First-principles data

Au2GaTe3 (Cc), (010) face, slab thickness = 6.6 Å
functional: PBEsol
surface energy: 0.3 J m⁻²

MoGeSi (P4/nmm), (100) face, slab thickness = 5.1 Å
functional: PET-OMat-S (machine-learned potential)
surface energy: 1.9 J m⁻²

Pt2NiSi4 (R-3m), (10-11) surface, 9.7 Å film
functional: PBEsol
surface energy: 1.2 J m⁻²

CaZnGa3 (I-4m2), (100) face, slab thickness = 6.2 Å
functional: r2SCAN
surface energy: 1.0 J m⁻²

Nb4InC2P (P-6m2), (11-20) face, slab thickness = 4.8 Å
functional: r2SCAN
surface energy: 2.3 J m⁻²

IrCo (P-3m1), (10-10) face, slab thickness = 4.6 Å
functional: HISS
remark: doubtful: it includes the strain energy of another functional's geometry
surface energy: 2.4 J m⁻²

Ti2W (I4/mmm), (110) face, slab thickness = 9.0 Å
functional: r2SCAN
surface energy: 2.2 J m⁻²

AgCu2Al (Pmmn), (100) surface, 8.6 Å film
functional: EAM (force field)
surface energy: 1.2 J m⁻²